r²SCAN+rVV10 predicts that a ferroelectric Pca2_1 Hf₀.₅Zr₀.₅O₂(001) film sandwiched between Zr-terminated ZrB₂(0001) electrodes under short-circuit conditions (8 cation planes thick, ordered alloy, AlB2-type ZrB2 strained to fit the film, abrupt single-domain model, polarization counted from cubic fluorite, polarized from bottom to top, with one O moved from the film's outermost layer into the electrode at the top interface, one per 79 Å², neutral cell, planes counted from the interface that the polarization points away from) (remark: not checked against measurements; the moved atom left the layer that it was put in; the film became distorted at an interface) has a DOS at the Fermi level in cation layer 7 of 0.12 per eV per cation and a DOS at the Fermi level in cation layer 8 of 0.21 per eV per cation.
r²SCAN+rVV10 gives an MFM capacitor at 0 V (ferroelectric: tetragonal P4mm PbZr₀.₅Ti₀.₅O₃ (001), both electrodes: Ni (001)) (17 cation planes thick, ending in PbO, ordered alloy, fcc Ni strained to fit the film, single domain, planes counted from the interface that the polarization points away from) (remark: not checked against measurements; an interface reacted) a DOS at the Fermi level in cation layer 7 of 7.1e-06 per eV per cation, a DOS at the Fermi level in cation layer 8 of 7.1e-07 per eV per cation, a DOS at the Fermi level in cation layer 9 of 9.5e-07 per eV per cation, a DOS at the Fermi level in cation layer 10 of 1e-06 per eV per cation, a DOS at the Fermi level in cation layer 11 of 5.7e-06 per eV per cation and a DOS at the Fermi level in cation layer 12 of 2.3e-05 per eV per cation.
r²SCAN+rVV10 gives a short-circuited Pt(111)/wurtzite Al₀.₆₇Sc₀.₃₃N(0001)/Pt(111) capacitor (8 cation planes thick, ordered alloy with zigzag chains of the rarer cation, fcc Pt strained to fit the film, abrupt single-domain model, polarized from bottom to top, with one added N atom in the layer of cation plane 3 from the bottom, one per 55 Å², neutral cell, planes counted from the interface that the polarization points away from) (remark: not checked against measurements) a DOS at the Fermi level in cation layer 7 of 0.011 per eV per cation and a DOS at the Fermi level in cation layer 8 of 0.017 per eV per cation.
r²SCAN+rVV10 predicts that a short-circuited Mo(110)/wurtzite Al₀.₆₇Sc₀.₃₃N(0001)/Mo(110) capacitor (8 cation planes thick, ordered alloy with zigzag chains of the rarer cation, at +1% biaxial strain, bcc Mo strained to fit the film, abrupt single-domain model, planes counted from the interface that the polarization points away from) (remark: not checked against measurements) has a DOS at the Fermi level in cation layer 7 of 0.011 per eV per cation and a DOS at the Fermi level in cation layer 8 of 0.060 per eV per cation.